## Ni₄Ca₂Sb₃As in P4̄m2
DFT-r2SCAN results
unscreened plasma energy of free electrons: 3.89 eV
least unscreened plasma energy over polarisations: 2.93 eV
lowest plasmon: 15.55 eV
plasmonic quality −ε1/ε2 at 633 nm: 0.37
sunlight absorbed by an opaque piece: 42 %
daylight through a 10 nm film: 47 %

## Pd4Cu3Al2 in P-3m1
DFT-r2SCAN results
mean Bader charge (Pd): -0.97 e
mean Bader charge (Cu): 0.04 e
mean Bader charge (Al): 1.88 e